Q: What does r2SCAN ΔSCF on r2SCAN+rVV10 geometries give for a Pt atom (bonded to 4 C, and to 3 Ru of the surface) of intact adsorbed Pt(MeCp)Me3 on clean (0001) surface of ruthenium (at a coverage of 0.99/nm²) (remark: not checked against measurements; partly dissociated, with a bond stretched by over 18%; at best metastable, as a reacted form is lower; less sure for a transition metal in a compound)?
A: The core-level Pt 4f7/2 binding-energy shift (relative to Pt bonded to 8 C in gaseous Pt(MeCp)Me3, after adding the adsorbate-free surface's work function) is -1.63 eV, the initial-state part of the Pt 4f7/2 shift (relative to Pt bonded to 8 C in gaseous Pt(MeCp)Me3, after adding the adsorbate-free surface's work function) is 1.09 eV and the final-state (screening) part of the Pt 4f7/2 shift (relative to Pt bonded to 8 C in gaseous Pt(MeCp)Me3, after adding the adsorbate-free surface's work function) is -2.72 eV.